DFT results

r2SCAN+rVV10 run on KPt2Se3 (R-3m), at 600 K finished: frequency ω at which the normalized cumulative κ_L reaches 50% = 27 1/cm, frequency ω at which the normalized cumulative κ_L reaches 90% = 91 1/cm
r²SCAN run on La2P3N7 (C2/c), at 300 K finished: frequency ω at which the normalized cumulative κ_L reaches 50% = 73 1/cm, frequency ω at which the normalized cumulative κ_L reaches 90% = 332 1/cm
r²SCAN run on Nd2Pt2O7 (Fd-3m), at 600 K finished: frequency ω at which the normalized cumulative κ_L reaches 50% = 48 1/cm, frequency ω at which the normalized cumulative κ_L reaches 90% = 180 1/cm
r2SCAN+U run on Cr2(PO4)(P2O7) (C2/c), at 600 K finished: frequency ω at which the normalized cumulative κ_L reaches 50% = 65 1/cm, frequency ω at which the normalized cumulative κ_L reaches 90% = 214 1/cm
r²SCAN run on ZnAl4As4Se (R3m), at 600 K finished: frequency ω at which the normalized cumulative κ_L reaches 50% = 69 1/cm, frequency ω at which the normalized cumulative κ_L reaches 90% = 130 1/cm
r²SCAN run on Ba2ZnIrO6 (Fm-3m), at 600 K finished: frequency ω at which the normalized cumulative κ_L reaches 50% = 75 1/cm, frequency ω at which the normalized cumulative κ_L reaches 90% = 200 1/cm
r2SCAN+rVV10 run on CdZnSn2Sb4 (I-4), at 300 K finished: frequency ω at which the normalized cumulative κ_L reaches 50% = 26 1/cm, frequency ω at which the normalized cumulative κ_L reaches 90% = 67 1/cm
r²SCAN run on Ca3(BO3)2 (R-3c), at 300 K finished: frequency ω at which the normalized cumulative κ_L reaches 50% = 137 1/cm, frequency ω at which the normalized cumulative κ_L reaches 90% = 372 1/cm